DFT results

Q: What does r2SCAN give for monoclinic Zr6C5 [C2/m]?
A: The E_f is -0.97 eV atom⁻¹.

Task: estimate the r2SCAN result for monoclinic SrPrCuGaO5 [Cc].
Answer: E_f -2.48 eV atom⁻¹

Q: What does r2SCAN give for trigonal Ti6C5 [P-3m1]?
A: The E_f is -0.91 eV atom⁻¹.

Q: What does r2SCAN+U give for monoclinic Mn2FeO5 [P2_1/m]?
A: The E_f is -1.80 eV atom⁻¹.

Q: What does r2SCANh give for LaAgO2 [R-3m]?
A: The E_f is -2.39 eV atom⁻¹.

Q: What does r2SCAN give for Sc3HgN [Pm-3m]?
A: The E_f is -1.24 eV atom⁻¹.

Q: What does r2SCAN+rVV10 give for CdAsP [I212121]?
A: The E_f is -0.13 eV atom⁻¹.

Q: What does r2SCAN+rVV10 give for Li2GeTe3 [Cmc21]?
A: The E_f is -0.58 eV atom⁻¹.